DFT results

We ran PBEsol on La<sub>3</sub>Tl<sub>3</sub>S<sub>3</sub>TeSe<sub>2</sub> (space group Cm) and found that its computed E<sub>g</sub> is 1.52 eV. When NbOsBi (space group F-43m) is calculated with HSE12, the computed E<sub>g</sub> is 1.28 eV. We ran r2SCAN on ordered Sn<sub>0.375</sub>Si<sub>0.125</sub>Ge<sub>0.5</sub> (space group Amm2) (remark: metallic, and in good metals electrons carry most of the heat; the lattice part leaves out scattering by electrons, so may be too high) and found that its lowest zone-center optical phonon frequency (negative if imaginary) is 45.36 cm⁻¹, its average lattice thermal conductivity at 300 K is 20.51 W/m-K and its average lattice thermal conductivity of the isotopically pure crystal at 300 K is 22.18 W/m-K. When Fr<sub>2</sub>Ga<sub>2</sub>Bi<sub>2</sub>O (space group C2/m) is calculated with r2SCAN+D3(BJ), the cell volume per atom is 32.8 A^3/atom. When Bi<sub>2</sub>S<sub>2</sub>Se (space group R-3m) is calculated with PET-MAD-S 1.6+D3(BJ) (machine-learned potential), the E<sub>form</sub> is -0.47 eV atom⁻¹. We ran HISS on Mn2FeIn (space group P4/mmm) (remark: doubtful: this method may have relaxed the cell to another structure than the given one) and found that its density of states within about 0.2 eV of the Fermi energy is 0.224 states/eV per atom, its spin polarisation near the Fermi level is 2.43 % and its maximum local spin moment is 4.359 μ_B. When IrSiTe (space group P2<sub>1</sub>/c) is calculated with AM05, the computed E<sub>g</sub> is 0.99 eV. When AgCuBr<sub>6</sub> (space group R-3) is calculated with rVV10, the computed E<sub>g</sub> is 0.00 eV. When Ca<sub>4</sub>TeSeF<sub>4</sub> (space group Cmmm) (+3% biaxial strain parallel to (001)) is calculated with optPBE-vdW, the computed E<sub>g</sub> is 2.16 eV. When Sr<sub>2</sub>GaO<sub>4</sub> (space group I4/mmm) is calculated with r2SCAN (remark: doubtful), the room-temperature resistivity is 207.0 uOhm cm. When ordered In<sub>0.25</sub>Al<sub>0.75</sub>N (space group R3m) (+3.6% biaxial strain parallel to (0001)) is calculated with DD-r2SCANH, the computed E<sub>g</sub> is 3.05 eV. When Y<sub>4</sub>NbV<sub>3</sub>Si<sub>4</sub> (space group I-42m) (with the lattice vectors of Sc<sub>4</sub>NbV<sub>3</sub>Si<sub>4</sub>) is calculated with SevenNet-l3i5 (machine-learned potential), the lowest zone-center optical phonon frequency (negative if imaginary) is 95.42 cm⁻¹.